DFT results

In$_2$Al$_2$SbAs$_3$ (space group P$\bar{4}$m2) by DFT-r2SCAN → CBM effective mass 0.07 m_e
BaSrCu$_4$O$_4$ (space group I$\bar{4}$m2) by DFT-PBEsol → CBM effective mass 0.36 m_e
Bi$_5$SbWO$_{12}$ (space group P1) by DFT-r2SCAN (remark: doubtful) → CBM effective mass 0.86 m_e
Al5As3Sb2 (space group R3m) by HISS → CBM effective mass 0.32 m_e
SrLuCuSe$_2$S (space group Cmc2$_1$) by WC → CBM effective mass 0.58 m_e
Ga3Al3P4As2 (space group P3m1) by WC → CBM effective mass 0.35 m_e
CsNaCdS$_2$ (space group I$\bar{4}$m2) by DFT-PBEsol → CBM effective mass 0.24 m_e
Li$_2$CaOSe (space group P4/mmm) by DFT (LDA) → CBM effective mass 0.36 m_e
Mg$_2$CdHgSe$_4$ (space group I$\bar{4}$) by r2SCAN+rVV10 → CBM effective mass 0.16 m_e
Sr2Ca4TeS5 (space group C2) by r2SCAN+D3(BJ) (remark: doubtful) → CBM effective mass 0.43 m_e
Zr$_3$PtS$_4$Se$_2$Te$_2$ (space group P1) by BEEF-vdW → CBM effective mass 0.59 m_e
Al$_3$P$_2$As (space group P3m1) by TASK → CBM effective mass 0.31 m_e
LaYTa2O8 (space group P2) by DFT (LDA) → CBM effective mass 1.63 m_e
Ga$_5$P$_4$As (space group I$\bar{4}$m2) by DFT (LDA) (remark: doubtful) → CBM effective mass 0.25 m_e
ZnCdSn$_2$P$_3$Sb (space group P1) by DFT-HSE06 → CBM effective mass 0.07 m_e
wolframite-type MgMoO$_4$ by SCAN → CBM effective mass 1.80 m_e
RbAg$_2$CuS$_2$ (space group I4/mmm) by mBJ → CBM effective mass 0.33 m_e
NaSnAs (space group P63mc) by mTASK → CBM effective mass 0.30 m_e
MgAg2SiS4 (space group I-4) by r2SCAN+rVV10 → CBM effective mass 0.25 m_e
Pb3GeSSe3 (space group Cm) by GLLB-SC → CBM effective mass 0.21 m_e
Sr$_2$GaBiO$_6$ (space group C2/m) by DFT-PBEsol → CBM effective mass 0.51 m_e
Sc$_2$AlInO$_6$ (space group P2$_1$/c) by r2SCAN+D3(BJ) → CBM effective mass 0.73 m_e
MgCdSi$_2$Sb$_2$As$_2$ (space group C2) by mBEEF → CBM effective mass 0.12 m_e
MgTeO4 (space group I-4) by HSEsol → CBM effective mass 0.68 m_e